Calculated properties

Al₃Ru₂, film with its surfaces parallel to the (001) planes, about 7 Å thick, with Ge for the outermost Al / DFT-PBE / E_vac − EF 4.40 eV